DFT results

N on O's site near the interface of amorphous Al2O3 on β-Ga2O3(-201), 3.3 Å into β-Ga₂O₃ from interface 1
functional: HSE
remark: one site in one model; a metastable level; an unsure charge correction; this method missed its lab check
(+4/+3) CTL referenced to the VBM of β-Ga₂O₃: 0.98 eV

near-interface O vacancy in a-SiO₂/β-Ga₂O₃(2̄01), 1.0 Å into β-Ga₂O₃ from interface 1
functional: HISS
remark: one site in one model; a metastable level in HSE06; the same calculation in HSE06 missed its lab check
(+1/0) CTL referenced to the VBM of β-Ga₂O₃: 2.97 eV